At the r2SCAN level, Ni5AuSn6 in #148 ((0001) biaxial strain, ε = -1.5%) shows a calculated energy gap of 0.00 eV.
At the B3LYP level, ordered Cd0.25Hg0.25Zn0.5Se in #156 shows a calculated energy gap of 1.28 eV.
According to optB88-vdW, ScSb2Se3SBr in #8 has a calculated energy gap of 1.16 eV.
According to HSE06, BaPdNiGa in R3m has a calculated energy gap of 0.00 eV.
According to r2SCAN, Ca2ZnPAs in #36 has a calculated energy gap of 1.20 eV.
At the HSE06 level, ordered Cd0.2Hg0.4Zn0.4Se in #160 ((0001) plane strained biaxially by +3.6%, remaining dimensions unchanged) shows a calculated energy gap of 0.68 eV.
At the HSE06 level, ordered YSb0.5As0.5 in #123 shows a calculated energy gap of 0.00 eV.
At the MS0 level, Sc2NiTl in #123 shows a calculated energy gap of 0.00 eV.
According to r²SCAN+D4+SOC, ordered In0.2Ga0.4Al0.4P in #160 has a calculated energy gap of 1.51 eV.
At the r²SCANh level, MgCdSe2 in P-4m2 shows a calculated energy gap of 2.59 eV.
At the ωB97X level, LiMgGaO3 in #44 (using the LiMgInO3 cell parameters) shows a calculated energy gap of 9.06 eV.
According to HSE06+D3(BJ), ordered ZrTaSe0.75S0.25 in #107 has a calculated energy gap of 0.00 eV.